Relaxed structures from a DFT study of interstitial W in B4C (Cm)

They can include metastable forms and reference structures, such as a clean host or a free molecule. Learned potentials proposed many of the starting structures, and made any amorphous part.

A periodic cell (B96C24W, charge +4, net moment 2 μB), relaxed in r2SCAN with forces of up to 0.73 eV/Å left:
121
Lattice="-4.8622 0 8.8409 -8.7521 -5.594 -0.0004 8.7521 -5.594 0.0004" pbc="T T T"
B 0.866 -9.738 0.515
B 0.869 -7.05 0.51
B -3.517 -6.962 0.508
B 5.143 -6.913 0.499
B -3.595 -4.266 0.494
B 0.916 -4.199 0.501
B 5.238 -4.224 0.508
B 0.905 -1.407 0.516
B -2.169 -1.843 1.248
B -2.011 -9.286 1.329
B -2.01 -7.499 1.326
B -6.328 -6.458 1.314
B 2.36 -6.526 1.331
B -6.391 -4.67 1.332
B 2.424 -4.737 1.313
B -2.163 -3.733 1.253
B -0.582 -10.242 1.428
B -4.945 -7.483 1.423
B 3.753 -7.495 1.432
B -0.582 -6.54 1.427
B -0.566 -4.8 1.398
B -4.997 -3.694 1.433
B 3.806 -3.706 1.426
B -0.606 -0.781 1.387
W -0.538 -2.78 2.211
B 0.941 -9.747 2.272
B -7.626 -6.983 2.314
B -3.436 -6.971 2.256
B 0.939 -7.049 2.268
B 5.238 -6.949 2.277
B -3.507 -4.237 2.272
B 1.089 -4.236 2.297
B 5.317 -4.217 2.257
B -2.556 -8.39 2.777
B 1.843 -5.649 2.805
B -6.907 -5.55 2.807
B -2.625 -2.796 2.834
B -4.338 -8.39 2.899
B -8.733 -5.58 2.931
B 0.024 -5.635 2.924
B -4.408 -2.797 2.922
C 1.066 -8.398 3.099
C -3.31 -5.599 3.076
C 5.442 -5.587 3.082
C 1.221 -2.821 3.181
B -0.277 -8.397 3.59
B -4.642 -5.595 3.577
B 4.108 -5.586 3.579
C -1.621 -8.391 4.07
C -5.977 -5.576 4.094
C 2.771 -5.605 4.092
C -1.514 -2.791 4.124
B -6.671 -8.388 4.444
C -5.006 -8.385 4.413
B 1.933 -8.392 4.42
C -9.473 -5.579 4.391
B -2.458 -5.604 4.401
C -0.722 -5.617 4.381
B 6.293 -5.587 4.408
B 0.108 -2.88 4.437
C -5.094 -2.795 4.412
B -1.579 -9.745 4.933
B -1.574 -7.038 4.929
B -1.606 -4.177 4.94
B -1.594 -1.41 4.944
B 2.81 -6.961 4.953
B -5.909 -6.92 4.952
B 2.842 -4.263 4.952
B -5.941 -4.225 4.954
B -8.844 -6.486 5.728
B -0.054 -6.5 5.744
B -0.101 -4.692 5.701
B -3.015 -10.279 5.848
B -4.426 -9.299 5.771
B -7.389 -7.483 5.819
B -4.423 -7.485 5.773
B 1.36 -7.478 5.838
B -3.011 -6.5 5.848
B -8.811 -4.684 5.751
B -7.394 -3.704 5.843
B -4.442 -3.698 5.781
B 1.371 -3.683 5.82
B -4.441 -1.897 5.779
B -3.033 -4.689 5.85
B -3.03 -0.903 5.853
B -1.496 -9.763 6.678
B -5.871 -6.956 6.702
B -1.484 -7.013 6.672
B 2.869 -6.968 6.698
B -5.884 -4.215 6.698
B -1.521 -4.169 6.689
B 2.879 -4.231 6.701
B -1.518 -1.42 6.69
B -5.022 -8.391 7.218
B -9.375 -5.599 7.197
B -0.616 -5.577 7.188
B -5.016 -2.795 7.227
B -6.816 -8.389 7.322
B -11.165 -5.588 7.309
B -2.408 -5.599 7.304
B -6.825 -2.794 7.301
C -1.396 -8.385 7.491
C -5.752 -5.589 7.521
C 3.002 -5.594 7.52
C -1.388 -2.796 7.505
B -2.744 -8.393 7.952
B -7.102 -5.596 7.981
B 1.653 -5.592 7.986
B -2.727 -2.791 8.005
C -4.071 -8.394 8.493
C -8.444 -5.608 8.484
C 0.308 -5.575 8.482
C -4.073 -2.799 8.538
C -7.617 -2.793 8.742
B -4.853 -11.164 8.811
C -7.528 -8.39 8.798
B -0.55 -8.389 8.809
C -11.872 -5.578 8.801
B -4.849 -5.62 8.809
C -3.114 -5.617 8.794
B -0.509 -2.798 8.827

A periodic cell (B96C24W), relaxed in r2SCAN with forces of up to 0.83 eV/Å left:
121
Lattice="-4.8622 0 8.8409 -8.7521 -5.594 -0.0004 8.7521 -5.594 0.0004" pbc="T T T"
B -4.373 -8.386 0.006
B 0.009 -5.599 0.009
B 0.875 -9.748 0.515
B -3.502 -6.951 0.527
B 0.88 -7.032 0.526
B 5.286 -6.935 0.455
B -3.517 -4.228 0.487
B 0.879 -4.153 0.532
B 5.263 -4.225 0.52
B 0.889 -1.418 0.537
B -1.992 -9.289 1.342
B -1.989 -7.489 1.343
B 3.806 -7.419 1.295
B 2.379 -6.474 1.33
B -6.371 -4.688 1.325
B 2.386 -4.684 1.346
B -4.968 -3.681 1.344
B -1.994 -3.685 1.289
B -1.983 -1.874 1.297
B -0.571 -10.277 1.415
B -4.942 -7.474 1.438
B -6.358 -6.483 1.352
B -0.562 -6.498 1.437
B -0.57 -4.68 1.423
B 3.812 -3.698 1.431
B -0.563 -0.896 1.414
B 5.324 -6.92 2.18
B -3.43 -4.241 2.191
B 0.941 -9.763 2.262
B -3.423 -6.964 2.273
B 0.954 -7.015 2.272
B 0.944 -4.165 2.276
B 5.32 -4.208 2.27
B 0.948 -1.411 2.27
B -2.515 -2.74 2.693
B -4.568 -2.61 2.704
B -2.557 -8.388 2.786
B -6.934 -5.589 2.796
B 1.825 -5.583 2.79
B -4.352 -8.377 2.902
B -8.73 -5.592 2.883
B 0.031 -5.599 2.905
C 1.03 -8.388 3.084
C -3.314 -5.606 3.086
C 5.429 -5.594 3.076
C 1.086 -2.784 3.099
B -0.303 -8.413 3.558
B 4.086 -5.583 3.572
B -0.258 -2.839 3.557
B -4.644 -5.338 3.743
C -1.624 -8.414 4.088
C -6.042 -5.621 4.092
C 2.75 -5.54 4.089
C -1.587 -2.792 4.074
C -5.252 -2.522 4.119
B -6.801 -8.382 4.426
C -5.067 -8.379 4.395
B 1.899 -8.383 4.41
B -2.408 -5.669 4.433
C -9.447 -5.601 4.376
C -0.679 -5.619 4.406
W -3.617 -3.679 4.394
B -2.446 -0.018 4.4
B -1.564 -9.777 4.931
B -5.937 -6.948 4.942
B 2.761 -6.904 4.927
B 2.824 -4.206 4.945
B -1.529 -1.421 4.934
B -1.526 -7.073 4.955
B -5.896 -4.272 4.958
B -1.478 -4.196 4.998
B -8.792 -4.709 5.744
B -3.006 -10.295 5.84
B -4.419 -9.294 5.761
B -4.416 -7.502 5.765
B 1.38 -7.482 5.848
B -8.787 -6.505 5.765
B -0.022 -6.52 5.782
B 0 -4.718 5.783
B -7.36 -3.712 5.836
B -4.424 -1.958 5.759
B -3.004 -0.927 5.845
B -7.368 -7.492 5.862
B -2.951 -6.588 5.887
B 1.395 -3.706 5.862
B -2.936 -4.834 6.063
B -4.42 -3.857 6.166
B -1.446 -7.063 6.693
B -5.857 -6.979 6.696
B -10.233 -4.196 6.668
B -1.404 -4.217 6.749
B 2.909 -4.222 6.69
B -5.816 -1.379 6.665
B -1.482 -1.442 6.684
B -5.937 -4.237 6.781
B -4.975 -8.393 7.212
B -9.367 -5.608 7.196
B -0.544 -5.619 7.217
B -6.773 -8.4 7.329
B -11.16 -5.605 7.314
B -6.8 -2.791 7.33
B -5.051 -2.801 7.312
B -2.344 -5.647 7.39
C -1.335 -8.427 7.481
C 3.064 -5.605 7.49
C -1.358 -2.815 7.525
C -5.754 -5.64 7.566
B -2.678 -8.406 7.973
B -7.093 -5.617 8.022
B 1.722 -5.592 7.955
B -2.701 -2.792 8.016
C -4.016 -8.385 8.495
C -8.44 -5.595 8.493
C 0.397 -5.572 8.483
C -4.037 -2.778 8.538
C -7.501 -8.39 8.814
B -0.473 -8.392 8.777
B -13.603 -5.591 8.826
C -11.876 -5.592 8.809
C -3.12 -5.593 8.831
C -7.517 -2.771 8.774

A periodic cell (B96C24W, charge -2), relaxed in r2SCAN with forces of up to 0.47 eV/Å left:
121
Lattice="-4.8622 0 8.8409 -8.7521 -5.594 -0.0004 8.7521 -5.594 0.0004" pbc="T T T"
B -4.377 -2.797 0.002
B 0.845 -9.721 0.502
B 0.849 -7.058 0.503
B 5.25 -6.958 0.52
B -3.463 -6.939 0.537
B -3.5 -4.228 0.52
B 0.805 -4.189 0.491
B 5.283 -4.248 0.541
B 0.806 -1.405 0.495
B -1.961 -9.264 1.322
B -1.96 -7.514 1.318
B -1.999 -3.698 1.322
B -1.999 -1.899 1.32
B -0.589 -10.243 1.415
B 2.327 -6.615 1.377
B -0.588 -6.536 1.418
B -6.366 -6.247 1.354
B 2.384 -4.936 1.353
B -0.6 -4.71 1.415
B -6.428 -4.57 1.374
W 2.453 -2.79 1.397
B -0.6 -0.88 1.417
B 3.811 -7.497 1.45
B -4.942 -3.686 1.452
B -4.834 -6.944 1.721
B 3.916 -4.245 1.731
B -3.259 -9.907 2.287
B 0.879 -9.719 2.277
B 0.883 -7.06 2.277
B -7.854 -6.952 2.291
B 5.34 -6.959 2.277
B -3.26 -6.872 2.286
B -3.412 -4.224 2.277
B 0.899 -4.235 2.29
B -2.566 -8.39 2.78
B 1.738 -5.681 2.843
B -7.013 -5.504 2.84
B -2.551 -2.796 2.781
B -4.423 -8.394 2.874
B -8.769 -5.554 2.907
B -0.019 -5.634 2.907
B -4.329 -2.795 2.907
C 1.05 -8.39 3.135
B -4.665 -5.821 3.096
C -3.195 -5.553 3.117
C 5.555 -5.631 3.12
B 4.082 -5.364 3.103
C 1.064 -2.799 3.134
B -0.296 -8.39 3.584
B -0.277 -2.799 3.583
C -5.916 -5.591 3.994
C 2.831 -5.597 3.999
C -1.635 -8.391 4.085
C -1.61 -2.796 4.082
B -6.796 -8.392 4.444
C -5.062 -8.388 4.406
C -9.459 -5.57 4.397
B -2.435 -5.573 4.44
C -0.707 -5.615 4.396
B -6.765 -2.797 4.411
C -5.041 -2.795 4.382
B -2.435 -0.023 4.44
B -1.563 -9.75 4.944
B -1.559 -7.031 4.944
B -5.921 -6.926 4.902
B 2.88 -6.927 4.899
B -5.867 -4.26 4.895
B 2.832 -4.261 4.903
B -1.54 -4.169 4.945
B -1.542 -1.426 4.945
B -8.79 -6.468 5.744
B -0.035 -4.724 5.742
B -3.002 -10.283 5.849
B -4.431 -9.296 5.76
B -7.376 -7.467 5.829
B -4.43 -7.489 5.755
B 1.416 -7.481 5.824
B -0.033 -6.516 5.756
B -8.786 -4.676 5.752
B -7.336 -3.708 5.824
B -4.393 -3.701 5.757
B 1.377 -3.717 5.834
B -4.393 -1.899 5.751
B -3.002 -6.5 5.85
B -2.985 -4.684 5.859
B -2.987 -0.908 5.86
B -1.481 -9.763 6.689
B -5.875 -6.964 6.669
B -1.479 -7.02 6.688
B 2.92 -6.967 6.669
B -5.832 -4.222 6.669
B -1.452 -4.171 6.665
B 2.879 -4.223 6.67
B -1.454 -1.423 6.663
B -5.018 -8.39 7.192
B -9.354 -5.585 7.199
B -0.6 -5.603 7.199
B -4.94 -2.798 7.198
B -6.822 -8.391 7.304
B -11.157 -5.586 7.315
B -2.404 -5.601 7.317
B -6.754 -2.798 7.299
C -1.257 -2.796 7.367
C -1.365 -8.392 7.526
C -5.74 -5.6 7.501
C 3.011 -5.591 7.502
B -2.721 -8.389 7.965
B -7.074 -5.597 8.011
B 1.678 -5.595 8.011
B -2.448 -2.79 8.231
C -4.064 -8.388 8.467
C -8.414 -5.574 8.493
C 0.34 -5.61 8.495
C -3.985 -2.796 8.489
B -4.891 -11.158 8.83
C -7.591 -8.39 8.811
C -3.165 -5.665 8.793
B -4.89 -5.624 8.83
C -11.917 -5.516 8.793
C -7.503 -2.795 8.795
B -0.554 -2.797 8.759

A periodic cell (B96C24W, charge -4), relaxed in r2SCAN with forces of up to 0.59 eV/Å left:
121
Lattice="-4.8622 0 8.8409 -8.7521 -5.594 -0.0004 8.7521 -5.594 0.0004" pbc="T T T"
B -4.375 -8.381 0.002
C -2.623 -8.393 0
B 8.654 -5.596 0.003
B -4.366 -2.804 0.001
B 0.919 -7.034 0.427
B 0.846 -9.761 0.528
B -3.5 -6.954 0.535
B 5.235 -4.253 0.541
B -3.501 -4.234 0.534
B 0.845 -4.151 0.48
B 0.851 -1.425 0.523
B 5.254 -6.96 0.557
B -1.995 -7.517 1.335
B -0.556 -6.557 1.287
B 2.413 -6.494 1.253
B 2.393 -4.688 1.282
B -0.59 -10.277 1.447
B -2.008 -9.304 1.367
B -4.951 -7.464 1.427
B 3.803 -7.497 1.405
B -6.396 -6.495 1.362
B -6.4 -4.695 1.357
B -0.578 -4.705 1.366
B -4.965 -3.717 1.426
B -2.006 -3.699 1.364
B 3.802 -3.681 1.417
B -2.007 -1.903 1.358
B -0.598 -0.9 1.446
B 1.032 -7.083 2.132
B 0.994 -4.115 2.157
B 0.906 -9.746 2.307
B 5.281 -6.975 2.275
B -3.432 -6.947 2.284
B -3.454 -4.231 2.281
B 5.297 -4.204 2.279
B 0.893 -1.422 2.297
B -0.056 -5.826 2.698
B 1.828 -5.627 2.691
B -2.555 -8.398 2.812
B -6.905 -5.586 2.805
B -2.615 -2.766 2.8
B -4.359 -8.364 2.887
B -8.739 -5.586 2.918
B -4.393 -2.806 2.881
C 0.984 -8.361 3.082
C -3.288 -5.586 3.086
C 5.413 -5.589 3.112
C 0.984 -2.803 3.082
B 4.073 -5.59 3.59
B -0.34 -7.873 3.705
B -0.44 -3.067 3.83
B -4.452 -5.617 3.988
C -1.67 -8.467 4.128
C -0.579 -6.35 4.109
C -5.945 -5.578 4.105
C 2.74 -5.62 4.084
C -1.811 -2.644 4.107
B -6.779 -8.317 4.348
B -2.26 -5.572 4.314
B -2.466 -11.164 4.446
C -5.089 -8.374 4.363
B 1.887 -8.386 4.394
C -9.467 -5.587 4.409
W 0.644 -4.63 4.363
C -5.109 -2.787 4.379
B -1.561 -9.774 4.931
B 2.806 -6.986 4.95
B -5.952 -4.218 4.935
B -1.596 -4.028 4.901
B -1.778 -7.131 4.984
B -5.999 -6.911 4.961
B 2.819 -4.209 4.98
B -1.626 -1.388 4.953
B -4.435 -7.447 5.714
B -3.097 -6.392 5.741
B -4.417 -3.655 5.744
B -4.379 -9.233 5.756
B -8.833 -6.503 5.769
B 0.03 -6.47 5.752
B -8.811 -4.703 5.764
B -2.981 -4.626 5.814
B -7.385 -3.708 5.849
B -4.45 -1.862 5.779
B -2.992 -10.249 5.867
B -7.382 -7.472 5.876
B 1.368 -7.52 5.887
B -3.031 -0.863 5.89
B 1.45 -3.689 6.146
B 0.312 -4.846 6.397
B -5.712 -9.792 6.713
B -1.481 -9.763 6.696
B -1.428 -7.012 6.654
B -5.862 -6.935 6.683
B 2.865 -6.931 6.707
B -5.859 -4.189 6.673
B -1.404 -4.159 6.671
B -1.512 -1.407 6.706
B -4.928 -8.348 7.189
B -9.379 -5.593 7.219
B -4.998 -2.765 7.206
B -11.18 -5.579 7.346
B -2.479 -5.549 7.274
B -6.779 -2.786 7.333
B -6.71 -8.331 7.386
B -0.771 -5.623 7.405
C -1.312 -8.389 7.506
C -5.731 -5.558 7.479
C 2.92 -5.552 7.525
C -1.343 -2.776 7.524
B 1.384 -5.384 7.63
B -2.659 -8.386 7.936
B -2.704 -2.903 7.926
B -7.072 -5.584 7.96
C -3.988 -8.409 8.465
C -8.401 -5.595 8.497
C -4.037 -2.784 8.481
C 0.268 -5.641 8.621
C -3.141 -5.595 8.74
C -11.922 -5.589 8.825
B -4.86 -5.587 8.779
C -7.503 -2.787 8.83

A periodic cell (B96C24W, charge +6), relaxed in r2SCAN with forces of up to 0.41 eV/Å left:
121
Lattice="-4.8622 0 8.8409 -8.7521 -5.594 -0.0004 8.7521 -5.594 0.0004" pbc="T T T"
B 0.854 -9.75 0.512
B -3.511 -6.966 0.507
B 0.856 -7.035 0.511
B 5.156 -6.91 0.473
B -3.591 -4.279 0.477
B 0.921 -4.165 0.481
B 5.244 -4.225 0.507
B 0.923 -1.434 0.483
B -2.005 -9.296 1.333
B -2.004 -7.495 1.328
B -6.327 -6.475 1.306
B 2.354 -6.5 1.328
B -6.397 -4.691 1.325
B 2.424 -4.715 1.309
B -2.158 -3.714 1.264
B -2.159 -1.89 1.257
B -0.586 -10.265 1.434
B -4.941 -7.487 1.422
B 3.748 -7.482 1.412
B -0.588 -6.52 1.431
B -0.544 -4.741 1.412
B -5.004 -3.706 1.412
B 3.811 -3.703 1.425
B -0.548 -0.853 1.42
B 0.938 -9.746 2.269
B -7.675 -6.989 2.293
B -3.433 -6.975 2.255
B 0.935 -7.037 2.269
B 5.227 -6.926 2.257
B -3.523 -4.262 2.257
B 1.062 -4.205 2.292
B 5.321 -4.216 2.256
W -0.601 -2.793 2.444
B -2.548 -8.391 2.779
B -6.912 -5.559 2.807
B 1.837 -5.631 2.806
B -2.727 -2.798 2.805
B -4.328 -8.392 2.895
B -8.734 -5.558 2.935
B 0.019 -5.633 2.933
B -4.453 -2.8 2.907
C 1.056 -8.393 3.09
C -3.315 -5.601 3.075
C 5.439 -5.592 3.08
C 1.229 -2.795 3.183
B -0.283 -8.39 3.592
B -4.65 -5.605 3.574
B 4.102 -5.582 3.574
C -1.624 -8.39 4.079
C -5.985 -5.584 4.089
C 2.765 -5.601 4.086
C -1.639 -2.797 4.129
B -6.626 -8.393 4.422
C -4.984 -8.386 4.412
B 1.92 -8.391 4.414
C -9.48 -5.577 4.38
B -2.466 -5.609 4.399
C -0.73 -5.606 4.379
B 6.288 -5.583 4.401
C -5.11 -2.797 4.4
B 0.248 -2.784 4.715
B -1.582 -9.746 4.931
B -1.577 -7.034 4.929
B 2.799 -6.961 4.944
B -5.951 -4.227 4.944
B -1.627 -4.178 4.938
B -1.616 -1.418 4.941
B -5.883 -6.915 4.952
B 2.865 -4.274 4.951
B -8.863 -6.529 5.689
B -0.053 -6.49 5.74
B -8.805 -4.699 5.735
B -0.116 -4.664 5.685
B -3.011 -10.29 5.849
B -4.411 -9.302 5.77
B -7.345 -7.494 5.829
B -4.408 -7.485 5.774
B 1.354 -7.475 5.834
B -7.4 -3.708 5.839
B -4.453 -3.697 5.767
B 1.403 -3.688 5.827
B -4.452 -1.899 5.764
B -3.009 -6.495 5.852
B -3.046 -4.685 5.851
B -3.043 -0.91 5.854
B -1.485 -9.775 6.674
B -5.848 -6.95 6.71
B -1.48 -7.007 6.672
B 2.865 -6.971 6.689
B -5.888 -4.214 6.69
B -1.528 -4.162 6.693
B 2.902 -4.239 6.708
B -1.527 -1.431 6.694
B -5.003 -8.393 7.222
B -9.371 -5.623 7.192
B -0.617 -5.562 7.189
B -5.016 -2.795 7.212
B -6.789 -8.392 7.343
B -11.168 -5.597 7.309
B -2.415 -5.592 7.308
B -6.817 -2.795 7.3
C -1.388 -8.39 7.478
C -5.747 -5.581 7.518
C 3.008 -5.606 7.518
C -1.358 -2.797 7.498
B -2.736 -8.388 7.957
B -7.099 -5.595 7.969
B 1.655 -5.593 7.97
B -2.708 -2.798 7.953
C -4.064 -8.392 8.507
C -8.44 -5.619 8.473
C 0.315 -5.569 8.474
C -4.045 -2.798 8.494
C -7.608 -2.795 8.748
C -7.519 -8.392 8.803
B -0.552 -8.394 8.8
C -11.876 -5.586 8.799
B -4.854 -5.598 8.807
C -3.122 -5.603 8.798
B 3.899 -5.594 8.807
B -0.499 -2.799 8.826

A periodic cell (B96C24W, charge -3, net moment 1 μB), relaxed in r2SCAN with forces of up to 0.64 eV/Å left:
121
Lattice="-4.8622 0 8.8409 -8.7521 -5.594 -0.0004 8.7521 -5.594 0.0004" pbc="T T T"
B -4.363 -8.353 0.002
B -0.004 -0.003 0.015
B 0.857 -9.755 0.538
B 0.884 -7.039 0.48
B -3.475 -6.908 0.524
B 5.241 -6.921 0.486
B -3.647 -4.21 0.502
B 0.791 -4.18 0.547
B 5.237 -4.214 0.51
B 0.88 -1.438 0.544
B -0.911 -4.781 0.902
B -2.107 -3.643 1.197
B -2.001 -9.307 1.342
B -1.968 -7.526 1.349
B 2.454 -6.488 1.256
B 2.36 -4.665 1.309
B -2.015 -1.861 1.324
B -0.576 -10.29 1.446
B -4.939 -7.465 1.425
B 3.815 -7.44 1.381
B -6.367 -6.481 1.354
B -0.541 -6.496 1.414
B -6.403 -4.675 1.356
B 3.791 -3.673 1.413
B -5.019 -3.637 1.415
B -0.565 -0.91 1.444
B 1.166 -7.123 2.175
B 5.299 -6.935 2.246
B -3.511 -4.162 2.221
B 0.918 -9.768 2.307
B -3.44 -6.988 2.263
B 5.308 -4.208 2.261
B 0.963 -1.438 2.299
B 0.991 -4.204 2.382
B 2.031 -5.634 2.713
B -2.543 -8.407 2.805
B -6.922 -5.589 2.8
B -2.594 -2.734 2.786
B -4.356 -8.388 2.897
B -8.729 -5.601 2.917
B -4.39 -2.759 2.891
B 0.418 -5.884 2.993
C -3.391 -5.569 3.001
W -1.303 -4.864 3.036
C 1.04 -8.415 3.084
C 5.474 -5.58 3.083
C 1.118 -2.782 3.113
B -0.276 -3.132 3.519
B 4.154 -5.6 3.595
B -0.273 -7.939 3.72
B -4.612 -5.552 3.707
C -1.655 -8.45 4.109
C -5.991 -5.583 4.113
C 2.835 -5.607 4.111
C -1.654 -2.723 4.082
C -0.268 -6.438 4.236
B -6.812 -8.38 4.42
C -5.074 -8.399 4.396
B 1.908 -8.384 4.418
B -11.184 -5.594 4.435
C -9.448 -5.593 4.409
C -5.098 -2.775 4.413
B -2.719 -5.525 4.526
B -1.576 -9.762 4.936
B -5.937 -6.964 4.949
B -1.662 -7.035 4.875
B 2.809 -4.232 4.944
B -1.557 -1.415 4.949
B 2.813 -6.965 4.964
B -5.967 -4.215 4.968
B -1.712 -4.039 5.05
B -4.433 -9.303 5.769
B -4.443 -7.514 5.774
B -8.794 -6.487 5.772
B 0.018 -6.449 5.789
B -8.807 -4.687 5.767
B -0.123 -4.581 5.784
B -4.482 -3.67 5.824
B -4.435 -1.893 5.795
B -3.002 -10.287 5.863
B -7.379 -7.477 5.852
B 1.381 -7.481 5.922
B -3.045 -6.494 5.877
B -3.102 -4.623 5.947
B -7.402 -3.69 5.864
B 1.347 -3.681 5.854
B -2.997 -0.9 5.878
B -1.482 -9.762 6.692
B -10.229 -6.986 6.71
B -5.881 -6.977 6.666
B -1.501 -6.989 6.655
B 2.887 -6.97 6.716
B -5.893 -4.235 6.71
B 2.871 -4.222 6.692
B -1.534 -4.113 6.719
B -5.005 -8.401 7.203
B -9.293 -5.579 7.229
B -0.631 -5.553 7.164
B -5.013 -2.794 7.244
B -6.788 -8.378 7.318
B -11.136 -5.579 7.342
B -2.429 -5.571 7.317
B -6.798 -2.803 7.338
C -5.708 -5.651 7.421
C -1.381 -8.364 7.492
C 3.009 -5.594 7.535
C -1.37 -2.744 7.558
B 1.646 -5.579 7.95
B -2.72 -8.376 7.956
B -2.71 -2.818 8.019
B -6.797 -5.343 8.402
C -4.049 -8.415 8.485
C 0.311 -5.562 8.473
C -8.332 -5.538 8.517
C -4.052 -2.802 8.523
B -4.787 -5.642 8.681
C -7.502 -8.38 8.811
B -0.536 -8.352 8.813
C -11.881 -5.587 8.825
C -3.076 -5.586 8.789
C -7.57 -2.731 8.783

A periodic cell (B96C24W, charge -1, net moment 1 μB), relaxed in r2SCAN with forces of up to 0.78 eV/Å left:
121
Lattice="-4.8622 0 8.8409 -8.7521 -5.594 -0.0004 8.7521 -5.594 0.0004" pbc="T T T"
B -4.383 -8.391 0.017
B 0.011 -5.608 0.015
B 5.31 -6.929 0.418
B 0.889 -9.744 0.529
B -3.512 -6.952 0.535
B 0.889 -7.034 0.534
B -3.51 -4.224 0.468
B 0.882 -4.157 0.537
B 5.25 -4.232 0.536
B 0.901 -1.415 0.54
B 3.828 -7.413 1.263
B 2.392 -6.467 1.333
B -6.357 -4.686 1.348
B -4.951 -3.666 1.339
B -1.98 -3.688 1.276
B -1.951 -1.878 1.251
B -0.568 -10.269 1.423
B -2.013 -9.304 1.363
B -4.947 -7.483 1.448
B -2.003 -7.496 1.357
B -6.354 -6.484 1.365
B -0.563 -6.511 1.443
B -0.564 -4.689 1.419
B 2.386 -4.683 1.358
B 3.805 -3.705 1.445
B -0.547 -0.893 1.404
B 5.402 -6.886 2.118
B -3.4 -4.247 2.158
B 0.952 -9.762 2.279
B -3.449 -6.966 2.291
B 0.962 -7.014 2.281
B 0.941 -4.168 2.278
B 5.281 -4.247 2.312
B 0.948 -1.414 2.274
B -2.518 -2.725 2.664
B -4.433 -2.564 2.652
B -2.563 -8.402 2.793
B -6.942 -5.602 2.82
B 1.827 -5.575 2.811
B -4.361 -8.397 2.919
B -8.737 -5.592 2.883
B 0.026 -5.599 2.899
C 1.104 -8.386 3.108
C -3.364 -5.58 3.087
C 5.351 -5.636 3.09
C 1.076 -2.789 3.106
B -0.233 -8.406 3.598
B -0.267 -2.811 3.573
B 4.001 -6.1 3.67
B -4.733 -5.299 3.74
C -1.591 -8.409 4.069
C -6.082 -5.695 4.134
C 2.706 -5.494 4.123
C -1.603 -2.764 4.059
C -5.017 -2.094 4.084
W -3.665 -3.676 4.347
C -5.075 -8.391 4.41
B -2.433 -5.661 4.417
C -9.46 -5.6 4.37
C -0.693 -5.607 4.391
B 6.266 -5.618 4.391
B -6.668 -2.774 4.371
B 1.932 -2.801 4.443
B -1.569 -9.779 4.916
B -1.545 -7.064 4.941
B 2.822 -4.196 4.934
B -1.54 -1.407 4.937
B -5.951 -6.995 4.955
B 2.677 -6.811 4.973
B -5.876 -4.352 4.991
B -1.527 -4.174 4.964
B -8.784 -4.705 5.719
B -3.007 -10.289 5.842
B -4.426 -9.299 5.766
B -4.429 -7.512 5.774
B -8.788 -6.504 5.763
B -0.034 -6.521 5.766
B -0.024 -4.716 5.769
B -7.331 -3.713 5.803
B -4.379 -1.957 5.766
B -7.378 -7.505 5.878
B 1.368 -7.514 5.852
B -2.973 -6.58 5.878
B 1.384 -3.713 5.87
B -2.992 -0.912 5.884
B -2.98 -4.813 6.053
B -4.463 -3.853 6.144
B -1.472 -9.782 6.653
B -1.462 -7.051 6.682
B -5.867 -6.996 6.709
B -1.426 -4.205 6.726
B 2.901 -4.227 6.693
B -5.824 -1.379 6.676
B -1.473 -1.431 6.689
B -5.958 -4.266 6.783
B -4.984 -8.403 7.223
B -9.354 -5.598 7.19
B -0.563 -5.612 7.201
B -6.784 -8.41 7.345
B -11.142 -5.589 7.32
B -6.788 -2.797 7.32
B -5.044 -2.814 7.311
B -2.361 -5.638 7.377
C -1.336 -8.419 7.465
C 3.072 -5.606 7.507
C -1.363 -2.81 7.525
C -5.75 -5.662 7.578
B 1.721 -5.58 7.939
B -2.678 -8.401 7.959
B -7.09 -5.602 8.009
B -2.71 -2.794 8.009
C -4.009 -8.387 8.501
C -8.436 -5.598 8.49
C 0.391 -5.558 8.458
C -4.04 -2.777 8.548
C -7.505 -2.775 8.75
C -7.513 -8.394 8.83
B -0.468 -8.387 8.758
B -13.587 -5.585 8.832
C -11.858 -5.586 8.821
C -3.12 -5.59 8.831
